DFT results

r²SCAN with semicore states run on amorphous In-Ga-Zn-O (In:Ga:Zn = 1:2:1), In atom (bonded to 6 O at 2.06 to 2.34 Å), defect-free, quenched sample 7 (remark: such values missed their lab check, which had only other elements; a learned potential made the glass) finished: nuclear quadrupole interaction constant C_Q(¹¹⁵In) = 237 MHz
optB88-vdW//rev-vdW-DF2 run on TaI5 on the CH3CH(CH2)CH3-modified Al3Ta(110) slab (aluminum termination, initial CH3CH(CH2)CH3 surface density 3.6 per nm²), 1.4 nm² cell (remark: the same calculation in rev-vdW-DF2 missed its lab check on clean surfaces; the layer rearranges into a higher form than its reference, and a lower one may exist) finished: E_ads (negative if bound) = -0.88 eV
rev-vdW-DF2 run on *AlCl2I → *AlCl2 + *I on NiAl(100) (Al-terminated) (remark: this method missed its lab check) finished: forward barrier E_a,fwd, referenced to the adsorbed reactant = 0.17 eV, apparent activation barrier, referenced to the gas-phase reactant = -2.73 eV
PBEsol on HSE06 geometries run on C-type yttrium oxide, Al–H complex (Al_Y–H_i), charge +2, spin 1/2, on the Y site with 6 O at a mean 2.28 Å, about C1 symmetry, nucleus: O with 3 Y at 2.25 to 2.35 Å, with the most spin finished: isotropic part of the ¹⁷O hyperfine tensor = -21.7 MHz, anisotropic ¹⁷O hyperfine coupling constant b (A∥ = a + 2b) = -88.5 MHz, ¹⁷O quadrupole coupling constant = -10.0 MHz, Voronoi spin population of the atom = 0.607 electrons
LDA run on perovskite BaTiO3/CaTiO3 (111) superlattice, 1 and 1 cation planes in turn, stress-free, space group R3, pseudocubic axes a ≤ b ≤ c (remark: not checked against measurements) finished: unit cell parameter a = 3.881 Å, cell length b = 3.881 Å, unit-cell dimension c = 3.881 Å, volume per f.u. = 58.46 Å^3, ⟨B–X–B⟩ angle (B = octahedral cation, X = bridging anion) = 164.4 degrees, maximum deviation of the cell angles from 90° = 0.3 degrees
DD-RSH-CAM run on InAl3As4 in P-43m, Pt on In's site, an ordered alloy (remark: a charge may not be stable) finished: maximum stable charge state, q_max = 2 e, lowest charge state that is stable = -3 e
PBEsol run on low-cristobalite SiO2(101) (single-silanol coverage: 4.9 nm⁻²), band of the bend of OH bonded to Si (mixed with the Si-O stretch of OH bonded to Si; motion of the slab's own bonds; the lower in wavenumber of 2 such; one mode per cell) at the reacting site before the step O-SiMe3* + MoO2Cl2 → O-MoO2Cl* + SiMe3Cl (earlier: SiMe3(NMe2) binds at O-H and loses NMe2 as HNMe2), 1.6 nm² cell (remark: such values missed their lab check in r2SCAN+rVV10) finished: harmonic frequency ω = 874 cm^-1
r²SCAN+rVV10 run on amorphous In2O3 network, reaction In-O + CH3OH → In-OCH3 + H-O of one molecule with one In-O bond, at one 2.16 Å bond picked as typical, with the attacked In bonded to 6 O, and the leaving O to 4 In at angles of 100°, 110° and 127° to the bond, before the molecule comes (remark: a learned potential made the glass) finished: net atomic charge on the attacked In (Bader) = 1.92 e, atoms-in-molecules (AIM) net charge of the leaving oxygen = -1.28 e
HSE06 (relaxed in HSE06) + transition-state theory with r²SCAN prefactors run on H interstitial defect in a-In-Ga-Sn-Zn-O (In:Ga:Sn:Zn = 2:1:1:2 at.), mean over sites (remark: a learned potential made the glass; not checked against measurements; in r2SCAN it would probably ionise first at some sites) finished: log₁₀ Γ (Γ in s⁻¹), minimum-barrier H hop between metal sites, charge -1, T = 100 °C = 0.3, log₁₀ Γ (Γ in s⁻¹), minimum-barrier H hop between metal sites, charge -1, T = 250 °C = 4.0, log₁₀ Γ (Γ in s⁻¹), minimum-barrier H hop between metal sites, charge -1, T = 400 °C = 6.1
r2SCAN run on hexagonal TaSi2 (tantalum disilicide) in P6_222, B in an interstitial position (B_i), most stable site, B next to 4 Si and 4 Ta finished: B Bader charge = -2.18 e, Bader atomic volume of boron = 12.8 Å^3
LDA run on Mg/Si co-substituted AlN in the layered hexagonal phase, kept flat, with cation-site fractions of 16.7% and 16.7%, respectively, clamped to the wurtzite phase's (0001) plane at 0% biaxial strain, one quasi-random Al32Mg8Si8N48 cell (remark: not checked against measurements) finished: a lattice parameter = 3.100 Å, cell length c = 4.380 Å
LDA run on bilayer of α-In2Se3-type In2Te3 (fourfold side down) in AbBcA BcCaB stacking, sites lettered from the bottom, anions in capitals (remark: not checked against measurements; rough, as the gap is nearly or fully closed; a layer's own planes slip at some shifts, so it may keep its form only by symmetry) finished: interlayer distance between facing atomic planes = 2.854 Å, change in electrostatic potential from the bottom vacuum to the top vacuum = -1497.9 mV, interlayer shear phonon frequency with the layers treated as rigid = 15.7 cm^-1, interlayer breathing mode frequency in the rigid-layer approximation = 20.0 cm^-1